Computed values

compound  space group  theory  formation enthalpy [eV atom⁻¹]
NbPdO4  P2/c  r²SCAN  -1.81